Calculations on Mn2FeSi (P4/mmm) with rMS-RPBEl yield a formation energy of -0.31 eV per atom.
Calculations on InYS3 (Cmc21, No. 36) with r2SCAN+D3(BJ) yield a formation energy of -1.62 eV per atom.
With DFT (PBEsol), we obtain for Ni3Fe (P63/mmc) a formation energy of -0.07 eV per atom.
With DFT (r2SCAN), we obtain for UPt4Cu (F-43m) (remark: doubtful: the cells may be in different spin or electronic states, so their differences needn't come from the stated change) a formation energy of -0.49 eV per atom.
With DFT (PBEsol), we obtain for Ba2Ti2O5 (Pmmm) a formation energy of -3.02 eV per atom.
With hybrid DFT (HSE06), we obtain for IrLu5LaTe2 (Amm2, No. 38) (remark: doubtful: it includes the strain energy of another functional's geometry) a formation energy of -0.88 eV per atom.
Calculations on Mo2HfSi3C6 (P3m1, No. 156) with DFT (r2SCAN) yield a formation energy of -0.01 eV per atom.
Calculations on TiTa3C2Ge2 (P3m1, No. 156) with rev-vdW-DF2 (remark: doubtful: it includes the strain energy of another functional's geometry) yield a formation energy of -0.64 eV per atom.
With DFT (r2SCAN), we obtain for HgCaGe (P4/nmm, No. 129) a formation energy of -0.42 eV per atom.
With PET-OMAD-S (machine-learned potential), we obtain for Zr3Zn4Si2 (P-62m) a formation energy of -0.58 eV per atom.
Calculations on HfV5 (Cmmm) with MACE-MPA-0 (machine-learned potential) yield a formation energy of 0.12 eV per atom.
With OFR2, we obtain for A15 AuV3 a formation energy of -0.07 eV per atom.